Calculated properties

Compound, Space group, Functional, Result
TiTaSnC, P-6m2, r²SCAN, plasma frequency ω_p 4.86 eV; root-mean-square Fermi velocity 4.95 ×10⁵ m/s; ρ_0 × λ 12.1 ×10⁻¹⁶ Ω m²; lowest free-carrier plasma energy 2.92 eV; Drude plasma energy (maximum over directions) 5.59 eV; ρλ product along the best axis 9.20 ×10⁻¹⁶ Ω m²
Ag₂Cu₃F₁₀, "C2/m, monoclinic", r²SCAN, enthalpy of formation -1.59 eV per atom
Ba₄S₁₀Zr₃, "I4/mmm, tetragonal", r²SCAN with spin–orbit coupling, spin-orbit-induced spin splitting in the valence band 0.00 meV; spin-splitting coefficient α_VB 0.00 eV Å; spin-splitting energy ΔE (CB) 0.00 meV; spin-splitting parameter α of the conduction band 0.00 eV Å
F₇K₃U, "I4₁/a, tetragonal", r²SCAN+U, modulus of the U atomic spin moment with SO coupling 1.56 Bohr magnetons; total spin moment (SOC included) 1.90 μB per formula unit
C₂₀H₁₈CdN₂O₁₀, "P-1, triclinic", r²SCAN+rVV10, calculated E_g 1.90 eV
barium zinc pyrophosphate (BaZnP₂O₇), "P-1, triclinic", r²SCAN, K/μ 1.88; P-wave velocity V_P 4.91 km/s; transverse wave speed c_T 2.74 km/s; average sound velocity 3.05 km/s; Debye temperature T_D 385 K; minimum lattice thermal conductivity 1.0 W/(m K)
F₈Na₂Rh, "C2/m, monoclinic", HSE, calculated E_g^dir 2.16 eV
NaPuRbS₃, "P2₁/m, monoclinic", r²SCAN+rVV10, "Rb 4p orbital occupancy per atom 6.0; rubidium 4p band centre (filled states only, valence band top at zero) -10.39 eV; Pu 6d orbital occupancy per atom 2.4; Pu 5f orbital occupancy per atom 5.0; plutonium 5f band centre (filled states only, valence band top at zero) -1.28 eV; S 3p orbital occupancy per atom 4.7"